compound	symmetry	functional	remark	energy of mixing from SrMg4O5 and SrZn4O5 in the C2/m structure [meV/atom]
SrMgZn3O5 (strontium magnesium zinc oxide)	Cm, No. 8	SCAN+rVV10	doubtful: it includes the strain energy of another functional's geometry	-12.41